DFT results

Task: estimate the LDA (VWN) result for Zn4S3O (P-43m) (remark: doubtful: it includes the strain energy of another functional's geometry).
Answer: energy of mixing ΔE_mix (reference states: ZnS and ZnO, both in space group F4̄3m) 74.68 meV per atom

Task: estimate the PET-OMAD-S (machine-learned potential) result for O1 S1 Zn2 (#115) (remark: doubtful: the cell and its end members may not have kept one structure).
Answer: energy of mixing ΔE_mix (reference states: ZnS and ZnO, both in space group F4̄3m) 90.09 meV per atom